First-principles data

At the GGA-PBE level, an isolated sheet of molybdenum disulfide (under an in-plane biaxial strain of +1.2%) shows an energy relative to the unstrained cell of 4.310 meV/atom and a mean in-plane stress, positive in tension of 1.906 N/m.